Simulation summary

formula, system, method, remark, "ε(0/-1) − E_VBM, a-La₂O₃ [eV]"
defect complex V_O + 2 F near the heterointerface of an amorphous La₂O₃ film on amorphous SiO₂, 0.5 angstroms inside the La₂O₃ (amorphous) from interface 1, r²SCAN, one site in one model; one charge is only metastable; the glass itself may hold the carrier; the same calculation in HSE06 missed its lab check, 3.97